DFT results

| crystal | system | theory | remark | log10(k_rev/s⁻¹) at 250 °C | log10 of the reactive uptake coefficient at 250 °C |
|---|---|---|---|---|---|
| OH-terminated amorphous SiO2 (4.1 OH nm⁻²) | reaction O-H* + Hf(OiPr)4 → O-Hf(OiPr)3* + iPrOH (Hf(OiPr)4 = tetraisopropoxohafnium) at a full inhibitor layer of (dimethylamino)trimethylsilane (bound by SiMe3(NMe2) + H* → SiC3H9* + C2H7N; 2.8 per nm²), less one molecule per cell,, 1.45 nm² cell, gas at 10 Pa | transition-state theory on ωB97M-V//r²SCAN+rVV10 | not checked against measurements; from a constrained structure, not a true saddle; one patch of a glass that a learned potential made; the slab has a lower form; with estimated vibrations | 5.3 | -0.9 |